First-principles data

GW (G0W0@PBE) gives sphalerite ZnSe ((111)-plane biaxial strain: +2%) a theoretical band-gap energy of 2.1 eV. In the lab, unstrained ZnSe (cubic, F-43m) shows a band gap of 2.8 eV.